crystal  case  theory  remark  result
Mg atom inserted into amorphous InGaZnO4  Fermi level at the middle of the band gap  PBEsol on r2SCAN geometries  not checked against measurements; a learned potential made the glass  equilibrium charge state 2 e
β-Si3N4(0001) with 6.0 NH2 and 6.0 NH per nm²  band of the symmetric C-H stretch of CH3 bonded to N (4 modes per cell) at the reacting site after the step N-H* + Hf(NMe2)4 → N-Hf(NMe2)3* + HNMe2, 1.5 nm² cell  rev-vdW-DF2  the product may have lower forms  average interatomic distance in the bonds that stretch 1.113 angstrom
gas-phase reaction Al(CH3CH(CH2)CH3)2(CH3) → AlH(CH3CH(CH2)CH3)(CH3) + CH3C(CH2)CH3  -  optB88-vdW//PBE0-D3(BJ)  the same calculation in ωB97M-V missed its lab check  enthalpy of reaction at 298 K 92.8 kJ/mol
SiCl2F2_ad → SiClF2_ad + Cl_ad on IrSi (011) (Si-terminated, axes b < a < c)  -  optB88-vdW//rev-vdW-DF2  the same calculation in rev-vdW-DF2 missed its lab check  E_a from the adsorbed reactant 0.78 eV; energy of the activated complex relative to the reactant in the gas phase 0.30 eV